DFT results

We ran r2SCAN on a Sr substitutional on Mg (Sr_{Mg}) in VMgO2 (C2/m) (on 1 of 8 sublattice sites) and found that its net μ_spin per cell is 0.000 μB and its maximum atom-resolved spin moment is 2.328 μB. When neutral Li in an interstitial position (Li_{i}) in TlGeSbBr6 (P312) (27 atoms/cell) is calculated with HLE16, the net μ_spin per cell is 1.001 μB and the maximum atom-resolved spin moment is 0.161 μB. When Sb substituting for Se (site 2 of 3) in Cd5HgSSe5 (R3) (1 in 20) is calculated with SCAN+rVV10, the net μ_spin per cell is 1 μB and the maximum atom-resolved spin moment is 0.217 μB. When Sb substituting for S (site 4 of 4) in CsCrP2S7 (C2) (1 in 28) is calculated with r2SCAN, the net μ_spin per cell is 11 μB and the maximum atom-resolved spin moment is 2.947 μB. When a W substitutional on Hf (WHf) in hafnia (HfO2) (P4_2/nmc) (W doping level: 25%) is calculated with PBEsol, the net μ_spin per cell is 2 μB and the maximum atom-resolved spin moment is 1.080 μB. We ran AM05 on Cd substituting for Y (site 1 of 3) in monoclinic Y2O3 (C2/m) (1 in 18) and found that its net μ_spin per cell is 0.995 μB and its maximum atom-resolved spin moment is 0.149 μB. We ran PBEsol on a neutral Ga-on-P antisite (site 2 of 2) in GaAl5P3Sb3 (Pmm2) (24-atom cell) (remark: doubtful) and found that its net μ_spin per cell is 0.333 μB and its maximum atom-resolved spin moment is 0.045 μB. When a Fe substitutional on Pd (FePd) in PdPbF4 (I4/mcm) (on 1 of 4 sublattice sites) is calculated with r2SCAN, the net μ_spin per cell is 4.009 μB and the maximum atom-resolved spin moment is 3.571 μB. We ran r²SCAN+D3(BJ) on C substituting for N (site 5 of 8) in ZnN6 (P1) (1 in 24) and found that its net μ_spin per cell is 1 μB and its maximum atom-resolved spin moment is 0.299 μB. We ran HSE06 on the neutral In vacancy (VIn) (next to 4 P) in In2NP (Pmm2) (24 atoms/cell) (remark: doubtful) and found that its net μ_spin per cell is 0.000 μB and its maximum atom-resolved spin moment is 0.000 μB. We ran r2SCAN on an As substitutional on Te (AsTe) in Mo2WS5Te (P3m1) (on 1 of 7 sublattice sites) (remark: doubtful: the moment doesn't fit the electron count, so bands are partly filled on this k-mesh) and found that its net μ_spin per cell is 0.556 μB and its maximum atom-resolved spin moment is 0.037 μB. We ran r2SCAN on the neutral In vacancy (VIn) (site 2 of 5) in Ga2In5As7 (R3m) (42 atoms/cell) (remark: doubtful: the moment doesn't fit the electron count, so bands are partly filled on this k-mesh) and found that its net μ_spin per cell is 0.555 μB and its maximum atom-resolved spin moment is 0.126 μB.